{"compound": "Ba2ZrTiO6", "space_group": "#25", "system": "at 6 GPa", "method": "DFT-PBE", "cell parameter a [Å]": 4.090, "b lattice parameter [Å]": 8.087, "unit-cell parameter c [Å]": 4.139, "ρ [g/cm3]": 6.183, "average nearest-neighbor distance ⟨dNN⟩ [Å]": 2.134, "smallest first-neighbour distance of oxygen [Å]": 1.830}
{"compound": "TiSi", "space_group": "#65", "method": "DFT (LDA)", "V/N [A^3/atom]": 13.8}
{"compound": "Ge2CO6", "space_group": "C2", "system": "+4.5% shear strain between [010] and [100]", "method": "DFT-r2SCAN", "calculated band-gap energy [eV]": 4.38}
{"compound": "Ba4Y2ScSbSe10", "space_group": "Cm", "method": "optB88-vdW", "remark": "doubtful: it includes the strain energy of another functional's geometry", "heat of formation [eV per atom]": -1.93}
{"compound": "La2ScAlO6", "space_group": "#148", "method": "SevenNet-l3i5 (machine-learned potential)", "heat of formation [eV per atom]": -3.40}
{"compound": "Al", "space_group": "Fm-3m", "system": "-2% uniaxial strain along [111]", "method": "revPBE", "calculated band-gap energy [eV]": 0.00, "measured": "unstrained Al (Fm-3m): band gap 0 eV (a metal, no gap)"}
{"compound": "TaFeB3", "space_group": "#63", "method": "DFT-PBE", "magnetic moment [μB per atom]": 0.11}
{"compound": "Al3Fe", "space_group": "#221", "method": "EAM (force field)", "bulk modulus B [GPa]": 116}
{"compound": "A-type Pr2O3", "space_group": "#164", "system": "uniaxially strained by -3% along [1-100]", "method": "DFT-PBE", "density of states N(E) averaged over approximately EF ± 0.2 eV [states/eV per atom]": 1.870, "spin polarization near EF [%]": 100, "largest local spin magnetic moment μ_spin [Bohr magnetons]": 1.842, "strain energy [meV per atom]": 4.384, "uniaxial normal stress (compression negative) [GPa]": -3.111}
{"compound": "LuTiO2S", "space_group": "P4/mmm", "system": "on the lattice of PrTiO2S", "method": "DFT-PBE", "average nearest-neighbor distance ⟨dNN⟩ [Å]": 2.233, "average nearest-neighbor distance at the 12-coordinate Lu site [Å]": 3.014}
{"compound": "YGa2AlN4", "space_group": "#6", "method": "DFT-PBE", "conduction-band effective mass [m_0]": 0.19}
{"compound": "TaNi2", "space_group": "I4/mmm", "method": "EAM (force field)", "remark": "doubtful: it relaxed to a cell whose proportions differ from the given one's by over 8%", "lowest optical-branch frequency at the BZ center (negative for an imaginary mode) [cm-1]": 172.3}
{"compound": "MgZnO2", "space_group": "#166", "system": "-1.5% biaxial strain in (0001), no Poisson relaxation", "method": "PBE+D3(BJ)", "strain energy [meV per atom]": 6.513, "avg. in-plane stress (+ = tension) [GPa]": -6.493}
{"compound": "CuSnAl4O8", "space_group": "#12", "method": "DFT-PBEsol", "heat of formation [eV per atom]": -2.26}
{"compound": "TiMoS2Te2", "space_group": "P-6m2", "system": "-0.75% biaxial strain in the (0001) plane", "method": "PBE+D3(BJ)", "V/N [A^3/atom]": 20.5}
{"compound": "As2Te3", "system": "2D sheet, uniaxial Δa/a0 = -0.75%, with a the shortest lattice vector", "method": "DFT-HSE06", "E_vac − E_VBM [eV]": 4.94}